According to r²SCAN, the (213̄0) surface of lutetium scandate (LuScO₃) (space group P6₃cm) has a surface energy γ of 1.33 J m⁻². At the r2SCAN+D4 level, PtTe (space group R3̄m) shows a mass density of 10.98 g/cm³ and a N(E_F) of 0.486 per eV per atom.